First-principles data

We ran rev-vdW-DF2 on an ordered monolayer of the thiol C11H22S (R-SH → RS* + ½ H2, R = undec-10-enyl) on pristine (111) facet of Al (3.63 molecules/nm², 1 per cell) (remark: this kind of calculation missed its lab check; such changes were mostly too negative; a thicker slab binds a little more weakly) and found that its ΔWF upon coating is -0.58 eV.
We ran r²SCAN+rVV10 on rev-vdW-DF2 geometries on an ordered monolayer of the alcohol C18H38O (R-OH → RO* + ½ H2, R = octadecyl) on bare Cu(100) (3.94 molecules per nm², 1 per cell) (remark: this kind of calculation missed its lab check; such changes were mostly too negative) and found that its ΔWF upon coating is -0.68 eV.